Crystal  Space group  Theory  Average DOS within approximately ±0.2 eV of the Fermi level [states/eV per atom]  Spin polarisation in the vicinity of the Fermi level [%]  Largest on-site spin moment [μ_B]
LaFeSe3  Pm-3m  revPBE  0.957  -70.13  2.558